formula, system, method, remark, result
reaction MoH2Cp2* → MoHCp2* + H* on Mo(110) precovered with 10.3 CO per nm², 1.75 nm² of surface per periodic cell, harmonic transition-state theory on rev-vdW-DF2, "this method missed its lab check on clean surfaces' barriers; an adsorbate's ring lies on the surface, and has nearly left its metal; an adsorbed state may be short-lived; may be too fast, as any rise to the separated fragments isn't counted", log10 k_f(200 °C) in s⁻¹ 3.5; log10 k_f(300 °C) in s⁻¹ 5.1; log10 k_f(400 °C) in s⁻¹ 6.2
dissociation of adsorbed CHCCHCHO into adsorbed CHCCHCO and H on Rh(100), -, harmonic transition-state theory on r2SCAN+rVV10//rev-vdW-DF2, the same calculation in rev-vdW-DF2 missed its lab check on barriers, "log10 k_f(200 °C) in s⁻¹ 7.2; log10 k_f(300 °C) in s⁻¹ 8.3; log10 k_f(400 °C) in s⁻¹ 9.2; lg(k_rev/s⁻¹) at 300 °C, site-normalised, unit coverages 6.4"
reaction Ru(CH2CHCHCH2)(PhEt)* + O* → Ru(CH2CHCHCH)(PhEt)* + OH* on Ru(0001) precovered with 7.5 O per nm², "1.59 nm² cell, PhEt: ethylbenzene", harmonic transition-state theory on r2SCAN+rVV10//rev-vdW-DF2, "the same calculation in rev-vdW-DF2 missed its lab check on clean surfaces' barriers; an adsorbate's ring lies on the surface, and has nearly left its metal; an adsorbed state may be short-lived; the barrier may be far too high, as the path may not begin at the reactant's lowest pose; may be too fast, as any rise to the separated fragments isn't counted", "log10(k_f/s⁻¹) at 200 °C, per site at unit coverages -5.3; log10(k_f/s⁻¹) at 300 °C, per site at unit coverages -2.0; log10(k_f/s⁻¹) at 400 °C, per site at unit coverages 0.2"
the reaction Ta(CH3)(NH3)Cl2* → Ta(CH3)Cl2* + NH3* on N-terminated ε-TaN(10-11), -, harmonic transition-state theory on RPBE//rev-vdW-DF2, no saddle was found on the path, "log10 k_f(200 °C) in s⁻¹ 7.5; log10 k_f(300 °C) in s⁻¹ 8.6; log10 k_f(400 °C) in s⁻¹ 9.4; lg(k_rev/s⁻¹) at 300 °C, site-normalised, unit coverages 1.1"
PF3* → PF2* + F* on the Mo/Si-terminated (110) surface of tetragonal MoSi2, -, harmonic transition-state theory on RPBE//rev-vdW-DF2, -, "log10 k_f(200 °C) in s⁻¹ 3.5; log10 k_f(300 °C) in s⁻¹ 5.0; log10 k_f(400 °C) in s⁻¹ 6.2; lg(k_rev/s⁻¹) at 300 °C, site-normalised, unit coverages 7.6; log10 of the reactive sticking probability at 300 °C -2.0"
elementary step SiH3CH3* → CH3* + SiH3* over the Si termination of CoSi2(111) in the presence of preadsorbed chlorine (9.9 atoms/nm²), 1.12 nm² of surface per periodic cell, harmonic transition-state theory on optB88-vdW//rev-vdW-DF2, "the same calculation in rev-vdW-DF2 missed its lab check on clean surfaces' barriers; the surface itself rearranges; the layer has a lower arrangement that the search missed; may include a further rebuilding of the surface; no saddle, and the path may rise further", log10 k_f(200 °C) in s⁻¹ -21.2; log10 k_f(300 °C) in s⁻¹ -14.9; log10 k_f(400 °C) in s⁻¹ -10.4
breakdown of AlH(CH3) already adsorbed on Al/Ru-terminated RuAl(110) into AlH* and CH3*, -, harmonic transition-state theory on r2SCAN+rVV10//rev-vdW-DF2, the same calculation in rev-vdW-DF2 missed its lab check on barriers; the slab's lower magnetic state isn't used, "log10 k_f(200 °C) in s⁻¹ -4.2; log10 k_f(300 °C) in s⁻¹ -1.5; log10 k_f(400 °C) in s⁻¹ 0.5; lg(k_rev/s⁻¹) at 300 °C, site-normalised, unit coverages 5.1"
the reaction MoF5* → MoF4* + F* on Si-terminated Mo3Si(110) precovered with 14.8 F per nm², 1.35 nm² cell, harmonic transition-state theory on rev-vdW-DF2, "this method missed its lab check on clean surfaces' barriers; the surface itself rearranges; an adsorbed state may be short-lived; the layer has a lower arrangement that the search missed; the layer rearranges into a higher form than its reference, and a lower one may exist; may include a further rebuilding of the surface; only an estimate, as no saddle converged; may be too fast, as any rise to the separated fragments isn't counted", log10 k_f(200 °C) in s⁻¹ -5.5; log10 k_f(300 °C) in s⁻¹ -2.5; log10 k_f(400 °C) in s⁻¹ -0.3